Computed values

compound; space group; system; theory; remark; mean density of states in a window of roughly ±0.4 eV centred on EF [states/eV per atom]
B20 NiSi; P213; Cd substituting for Ni, 1 in 16; PBEsol; doubtful: the average over energy may be far from the value at the Fermi level itself, and can even change the other way; 0.424